First-principles data

Q: What does RPBE//rev-vdW-DF2 give for H abstraction from HCOOH* forming HCOO* and H* on Rh(211) functionalized with 1.7 acac per nm² (1.78 nm² cell, acac: acetylacetonate) (remark: not checked against measurements)?
A: The ΔE$_{r}$ (each adsorbed species calculated separately) is -0.87 eV.